Simulation summary

According to r2SCAN+rVV10, an unsupported 8-cation-layer (101) slab cleaved from ferroelectric o-Hf0.5Zr0.5O2 (Pca21) (P ∥ c, alternating Hf/Zr planes, 3 HF(ads)/37 Å² on each face) (remark: not checked against measurements; it may have no barrier to the lower form; sensitive to the arrangement of H; only metastable) has a ΔE_vac (P+ surface minus P− surface) of -2.49 eV.